1. one bromine atom on suspended defect-free monolayer 1H-MoS₂: r2SCAN+rVV10 (remark: r2SCAN+rVV10 missed the one such barrier measured; bonds of the sheet break open; new bonds form within the sheet; the top may be in a higher spin state) TS energy for crossing the sheet (free-atom reference) 8.09 eV, energy of the penetration transition state referenced to ½ Br₂ 9.25 eV
2. lone rhenium adatom on suspended monolayer 1H-WS₂ with one oxygen dopant replacing an S atom of the upper face: r2SCAN+rVV10 (remark: this method missed its lab check) ETS − E_free atom for penetration through the sheet 1.02 eV, transition-state energy for passing through the sheet, relative to bulk Re 8.98 eV, energy of the penetration transition state referenced to the adatom on the pristine sheet 2.16 eV
3. one H atom on free-standing monolayer h-BN, 21.8° tilt grain boundary (pentagons and heptagons, B–B bonds), the two faces of the relaxed defect are inequivalent, one labelled upper: rev-vdW-DF2 on r2SCAN+rVV10 geometries (remark: r2SCAN+rVV10 missed the one such barrier measured; partly strain, at r2SCAN+rVV10's lattice constant) TS energy for crossing the sheet (free-atom reference) 0.05 eV, energy of the penetration transition state referenced to ½ H₂ 2.47 eV, transition-state energy for passing through, relative to an adatom on the pristine sheet 0.12 eV
4. one Si atom on free-standing monolayer h-BN with a four-atom hole (one N and its three neighbours) whose 6 rim atoms each carry one H: rev-vdW-DF2 on r2SCAN+rVV10 geometries (remark: r2SCAN+rVV10 missed the one such barrier measured; partly strain, at r2SCAN+rVV10's lattice constant) TS energy for crossing the sheet (free-atom reference) 0.15 eV, transition-state energy for passing through, relative to an adatom on the pristine sheet 0.92 eV
5. one Se atom on free-standing monolayer 1H-MoS2 with O in place of one S of the upper face: HSE06-D3(BJ) on r2SCAN+rVV10 geometries (remark: r2SCAN+rVV10 missed the one such barrier measured; bonds of the sheet break open; new bonds form within the sheet; partly strain, at r2SCAN+rVV10's lattice constant) TS energy for crossing the sheet (free-atom reference) 4.87 eV, transition-state energy for passing through, relative to an adatom on the pristine sheet 6.47 eV
6. single Ca atom on freestanding 1T-TiS₂ monolayer with two S vacancies at nearest sites on opposite faces: rev-vdW-DF2 on r2SCAN+rVV10 geometries (remark: the same calculation in r2SCAN+rVV10 missed its lab check; includes a lasting relaxation of the sheet; the empty opening is metastable; the highest hop lies on one face, not in the crossing) ETS − E_free atom for penetration through the sheet -2.70 eV, energy of the penetration transition state referenced to the adatom on the pristine sheet 1.91 eV
7. one B atom on a free-standing trigonal-prismatic (1H) MoS₂ monolayer with one missing S in each face at the closest possible spacing: r2SCAN+rVV10 (remark: r2SCAN+rVV10 missed the one such barrier measured; bonds of the sheet break open) TS energy for crossing the sheet (free-atom reference) -4.89 eV, transition-state energy for passing through, relative to an adatom on the pristine sheet -2.10 eV